Compound  Symmetry  Method  Hole mass (harmonic mean over directions) [m_e]
hexagonal YTlSSe  #187  DFT (r2SCAN)  0.335